Computed values

DFT (PBEsol) predicts that the SnGe3 (10-10) surface (R-3, no. 148) (9.0 Å thick) has a surface energy σ of 0.55 J/m^2.
r2SCAN meta-GGA gives the Ag2Ta3 (110) surface (I4/mmm, no. 139) (4.7 Å thick) (remark: doubtful) an electronic density of states near the Fermi level (within about 0.2 eV) of 0.681 states/eV per atom.
EAM (force field) gives Ni7Pd3Fe2 (Cmmm, no. 65) an atomic volume of 12.2 Å^3/atom.
DFT (PBEsol) gives Ti5NbMo4Co2 (I4/mmm) a ν (Hill average) of 0.377, a polycrystalline longitudinal sound velocity of 5.742 km s⁻¹, a polycrystalline transverse sound velocity of 2.549 km s⁻¹ and a Θ_D (elastic) of 350.1 K.
PBEsol+DMFT predicts that NiPt2Co (P4/mmm, no. 123) has a maximum long-time d-shell magnetic moment in the paramagnetic phase of 1.362 Bohr magnetons, a largest equal-time local magnetic moment of any d shell of 1.822 Bohr magnetons and a quasiparticle mass enhancement factor m*/m_b of 2.546.
HISS gives the GaZnCuSe3 (010) surface (Cm, no. 8) (5.9 Å thick) a calculated direct gap E_g,dir of 2.414 eV.
r2SCAN meta-GGA predicts that Hg substituting for In in D019 Ti3In (P63/mmc) (1 in 6) (remark: doubtful: the average over energy may be far from the value at the Fermi level itself, and can even change the other way) has an electronic density of states near the Fermi level (within about 0.4 eV) of 1.177 states/eV per atom.
PET-OMat-S (machine-learned potential) predicts that a neutral Nb antisite on the Hf site (site 1 of 2) in NbHf2TiO8 (Cmm2, no. 35) (24-atom supercell, referenced to the pure elements) has an energy of formation of 3.08 eV.
DFT (PBEsol) gives a Ru dopant on an Ir site (site 2 of 2) in Ir4MnV3 (Cmmm, no. 65) (1 of 16 replaced) an electronic density of states near the Fermi level (within about 0.4 eV) of 0.892 states/eV per atom, a spin polarization near the Fermi level of -0.85 %, a total spin magnetic moment of the cell of 2.679 Bohr magnetons and a maximum site-projected spin moment of 1.730 Bohr magnetons.
SevenNet-l3i5 (machine-learned potential) gives a sheet of Co2NiTe6 (P-31m) (1 layer) (remark: doubtful: it includes the strain energy of another functional's geometry) a heat of formation of -0.17 eV per atom.
HSE06 hybrid DFT predicts that the Sn2PtLa2 (010) surface (C2/m, no. 12) (9.3 Å thick) has a calculated band gap E_g of 0.00 eV.
N12 predicts that AlAuZr (F-43m, no. 216) has a bulk modulus of 125 GPa.